According to optB88-vdW, hexagonal Ga₆Al₂Y in #191 (remark: doubtful: it includes the strain energy of another functional's geometry) has an energy of formation of -0.09 eV per atom.

At the PBEsol+DMFT level, rhombohedral Al₄CuCo₂Ni in #166 shows a largest lasting moment of a d shell in the paramagnet of 0.233 μB, a largest instantaneous moment of a d shell of 1.319 μB and a mass enhancement of the quasiparticles of 1.387.